{"compound": "Ti (titanium)", "space_group": "P6_3/mmc, hexagonal", "system": "Sb substituting for Ti at the unstable stacking fault for 1/3[-12-10] slip on (10-10)", "method": "r²SCAN", "remark": "this method probably overstates the magnetism", "distance from Sb to its nearest atom (on the site nearest the fault plane) [Å]": 2.82, "distance from Sb to its nearest atom (far from the fault) [Å]": 2.89}